When a 2D form of Bi3SbO4Br4 is calculated with PBEsol (remark: doubtful: the cell and its end members may not have kept one structure), the mixing energy relative to isostructural BiOBr and SbOBr sheets is -4.795 meV atom⁻¹.
When the (10-10) surface of MgCd2Se3 (space group P63mc) (7.5 Å film) is calculated with HSE06@PBE, the calculated smallest valence-to-conduction band gap at the same k-point is 2.385 eV.
When the Sn_{As} defect in CaAs2O6 (space group P-31m) (1 of 6 replaced) is calculated with revTPSS, the net spin magnetic moment per cell is 1 μB and the highest spin moment of any atom is 0.067 μB.
When rock-salt lead telluride (space group Fm-3m) is calculated with HSE06, the calculated band gap is 1.20 eV. As measured, it has a band gap of 0.31 eV (direct).
We ran PBE on WMoGeSi3 (space group Amm2) and found that its unit-cell parameter a is 4.603 Å, its b-axis length is 4.600 Å and its lattice constant c is 7.968 Å.
We ran PBE on Cs2HfS3 (space group P21/m) and found that its calculated band gap is 1.53 eV.
When the tantalum digermanide (0001) surface (space group P6222) (11.2 Å thick film) is calculated with PBEsol (remark: doubtful: the cell's symmetry or starting geometry may have kept it from a lower structure), the average nearest-neighbor distance ⟨dNN⟩ is 2.603 Å and the smallest interatomic separation is 2.551 Å.
When the Sb_{Sn} defect (site 2 of 3) in SnGe (space group P3m1) (1 of 12 replaced) is calculated with r²SCAN, the average DOS within approximately ±0.4 eV of the Fermi level is 0.145 states/eV per atom.
When the v_{V}[0] defect (next to 2 C and 3 O) in Al3V3C4O4 (space group Pm) (28-atom cell, chemical potentials of the pure elements) is calculated with PBE, the E_form is 0.62 eV.
We ran HSE06@PBE on the CaMgGe (110) surface (space group F-43m) (14.4 Å thick film) and found that its calculated band gap is 1.12 eV.
When Al2InAs3 (space group Cmc21) is calculated with PBEsol, the E_f is -0.35 eV per atom.
We ran PET-OMAD-S (machine-learned potential) on rock-salt tantalum carbide (space group Fm-3m) and found that its polycrystalline longitudinal elastic wave velocity vl is 5.934 km s⁻¹, its transverse acoustic velocity vT in polycrystalline form is 3.267 km s⁻¹ and its Debye temperature derived from elastic moduli is 488.4 K. When TaC (Fm-3m) is measured, the Debye temperature is 616 K (calorimetric, per gram-atom of alloy, low-temperature heat capacity).
We ran PBEsol on the (11-20) surface of Co2NiSi6 (space group P-3m1) (5.7 Å film) and found that its vacuum work function is 4.92 eV.
We ran r²SCAN+rVV10 on YSc2GaAlN5 (space group Cm) (remark: doubtful: it includes the strain energy of another functional's geometry) and found that its enthalpy of mixing ΔH_mix from the Cm end members Y3GaAlN5 and Sc3GaAlN5 is 28.27 meV atom⁻¹.
When Li4Ag4SO3 (space group Imm2) is calculated with SevenNet-0 (machine-learned potential), the bulk modulus is 49 GPa.
When Si substituting for Ge (site 2 of 2) in HfZrGe2O8 (space group I-4) (1 in 4) is calculated with PBEsol, the substitution energy is -3.03 eV.